DFT results

Compound	System	Functional	Bond length Ru-H [Å]	Shortest bond length Ru-Ru [Å]	Longest bond length Ru-Ru [Å]
Ru(0001) fully covered with fcc-site H	surface Ru atom (bonded to 3 H and 9 Ru; level with the surface's top heavy atom; one of 16 alike)	r2SCAN+rVV10	1.87	2.62	2.70